Calculated properties

We ran r2SCAN on r2SCAN+rVV10 geometries on a W atom (in C10H24N3W; bonded to 3 N, and to 3 N and Al of the surface) of reacted W(NtBu)2(NMe2)2 (split into C10H24N3W (on Al and N) and C2H6N (on Al)) on pristine AlN(10-10) (adsorbed at an areal density of 0.59/nm²) (remark: other products may be lower; less sure, as electrons probably drifted into a level that the hole pulls down) and found that its Bader charge of W (with the core hole, counting its charge) is 2.11 e and its adsorbate's gain of Bader electrons with the core hole (which overstates the charge transfer) is 0.51.